First-principles data

an O vacancy holding one H in amorphous In-Ta oxide (In:Ta = 5:1), Fermi level at the conduction band minimum, against ½O2 and ½H2 by HSE06 (relaxed in HSE06) (remark: a learned potential made the glass; not checked against measurements; single trapped electrons weren't searched, and may be lower in hybrids) -> site-to-site variation (standard deviation) of ΔHf for the defect with charge +1 0.52 eV